DFT results

MoReN (P63mc) / r²SCAN / B$_{0}$ 378 GPa
1T'-MoTe$_{2}$ / r2SCAN+D4 / magnetic moment per atom 0.0 Bohr magnetons per atom
WS$_{4}$ (C2/c, no. 15) / r2SCAN+rVV10 / magnetic moment per atom 0.0 Bohr magnetons per atom
Sr4HfGe3O12 (Im-3m) / r²SCAN / average volume per atom 12 A^3/atom
Ba$_{2}$IrO$_{4}$ (C2/c, no. 15), (010) slab / r²SCAN / surface energy γ 0.6 J/m²
Na$_{3}$LiW$_{2}$Mo$_{4}$Se$_{8}$ (P-1, no. 2) / r²SCAN / shear modulus G 30 GPa / E-modulus 73 GPa
K3NaLa4O8 (Pmm2), interstitial He / r²SCAN (remark: in a cell of 32 atoms) / binding energy of a single interstitial He atom -0.33 eV / partial atomic volume of a single added He atom 3.6 Å³
Ca$_{3}$Fe$_{3}$SbSi$_{2}$O$_{14}$ (P321, no. 150) / r2SCAN+U / calculated band-gap energy 3.0 eV